Simulation summary

HSE06 predicts that the P–H complex (P_Si–H_i) in zincblende carborundum (ground-state structure at each charge state q) (remark: not checked against measurements) has a ΔEf (q = 0) at a hydrostatic volume change ΔV/V0 = -1.5% of -8 meV, a ΔEf (q = 0) at a hydrostatic volume change ΔV/V0 = +1.5% of 8 meV, a strain-induced change in formation energy of the defect in charge state 0, most favourable orientation, (001) biaxial strain of -2% of -6 meV, a strain-induced change in formation energy of the defect in charge state 0, most favourable orientation, (001) biaxial strain of +2% of 23 meV, a formation energy at -1% strain under [110] uniaxial stress relative to the unstrained crystal, charge state 0, energetically most favourable orientation of -5 meV and a formation energy at +1% strain under [110] uniaxial stress relative to the unstrained crystal, charge state 0, energetically most favourable orientation of 2 meV.

PBEsol gives Co-site Ir (Ir_Co) in B20 cobalt monosilicide (P213) (remark: not checked against measurements) a change in defect formation energy at -1.5% volumetric strain under hydrostatic deformation of 146 meV, a change in defect formation energy at +1.5% volumetric strain under hydrostatic deformation of -137 meV, an E_f(ε) − E_f(0) for biaxial strain ε = -2% in the (001) plane of 250 meV, an E_f(ε) − E_f(0) for biaxial strain ε = +2% in the (001) plane of -209 meV, a strain-induced shift in formation energy, uniaxial stress along [100], ε = -1% of 43 meV and a strain-induced shift in formation energy, uniaxial stress along [100], ε = +1% of -40 meV.

HSE06 gives an oxygen divacancy (V_O–V_O) in monoclinic hafnium dioxide (ground-state structure at each charge state q) (remark: not checked against measurements) a ΔEf (q = 0) at a hydrostatic volume change ΔV/V0 = -1.5% of -50 meV, a ΔEf (q = 0) at a hydrostatic volume change ΔV/V0 = +1.5% of 32 meV, a formation energy at -2% (001) biaxial strain relative to the unstrained crystal, q = 0 of -71 meV, a formation energy at +2% (001) biaxial strain relative to the unstrained crystal, q = 0 of -59 meV, a formation energy relative to the unstrained crystal at -1% strain under [100] uniaxial stress, defect charge 0 of -7 meV and a formation energy relative to the unstrained crystal at +1% strain under [100] uniaxial stress, defect charge 0 of 0 meV.

HSE06 gives substitutional Mo (Mo_Si) in elemental silicon-I (ground-state structure at each charge state q) a ΔEf (q = -1, EF = E_VBM) at a hydrostatic volume change ΔV/V0 = -1.5% of 40 meV, a ΔEf (q = -1, EF = E_VBM) at a hydrostatic volume change ΔV/V0 = +1.5% of -40 meV and a strain-induced shift in formation energy for the lowest-energy defect orientation, uniaxial stress along [110], -1% strain, q = -1, EF = E_VBM of -74 meV.